Calculated properties

We ran G0W0@ωB97X-D3(BJ)//ωB97X-D3(BJ) on gaseous (CF3CO)2O (name: trifluoroacetic anhydride) (remark: not checked against measurements) and found that its binding energy of occupied level 15, counted from the highest, with levels of like energy grouped is 20.8 eV, its binding energy of occupied level 16, counted from the highest, with levels of like energy grouped is 21.3 eV, its binding energy of occupied level 17, counted from the highest, with levels of like energy grouped is 21.4 eV, its binding energy of occupied level 18, counted from the highest, with levels of like energy grouped is 22.3 eV, its binding energy of occupied level 19, counted from the highest, with levels of like energy grouped is 23.8 eV and its binding energy of occupied level 20, counted from the highest, with levels of like energy grouped is 25.3 eV.
When gaseous Hdmamp (name: 1-dimethylamino-2-methyl-2-propanol) is calculated with G0W0@ωB97X-D3(BJ)//ωB97X-D3(BJ) (remark: not checked against measurements), the binding energy of occupied level 15, counted from the highest, with levels of like energy grouped is 22.6 eV, the binding energy of occupied level 16, counted from the highest, with levels of like energy grouped is 23.1 eV, the binding energy of occupied level 17, counted from the highest, with levels of like energy grouped is 24.9 eV, the binding energy of occupied level 18, counted from the highest, with levels of like energy grouped is 28.6 eV and the binding energy of occupied level 19, counted from the highest, with levels of like energy grouped is 31.3 eV.